Calculated properties

fcc Pb, (001) facet, 12.3 Å slab by DFT-PBEsol -> work function Φ 3.82 eV; vs measured: Pb (Fm-3m): work function 4.2 eV
MgTa<sub>2</sub>O<sub>6</sub> (P4<sub>2</sub>/mnm, No. 136), (001) facet, 4.6 Å slab by DFT-PBEsol -> specific surface energy 2.84 J/m^2
ordered GeSe<sub>0.25</sub>S<sub>0.75</sub>, free-standing 2D crystal by PET-OMAD-S (machine-learned potential) -> ΔE<sub>mix</sub> vs. isostructural 2D GeSe and 2D GeS 5.169 meV/atom
w-BN (P6<sub>3</sub>mc, No. 186), S atom occupying a N lattice site, 1 of 18 replaced by r2SCAN+D4 (remark: doubtful) -> net μ<sub>spin</sub> per cell 0.312 μB, maximum atom-resolved spin moment 0.018 μB
ordered MoSe<sub>1.5</sub>Te<sub>0.5</sub> (P3m1, No. 156), neutral F interstitial, calculated in a cell of 24 atoms by rev-vdW-DF2 -> greatest distance moved by any host atom 0.398 Å
orthorhombic CsPbBr<sub>3</sub> by DFT-HSE06 -> theoretical smallest direct gap 3.820 eV
PdPt<sub>3</sub> (Pm-3m, No. 221) by MACE-MPA-0 (machine-learned potential) -> bulk elastic modulus 227 GPa
AlGa<sub>3</sub>BAs<sub>5</sub> (R3m, No. 160) by DFT-PBE -> density ρ 4.675 g cm⁻³, mean nearest-neighbour distance 2.379 Å, average distance from Ga to its 4 nearest neighbors 2.466 Å, average distance from Al to its 4 nearest neighbors 2.459 Å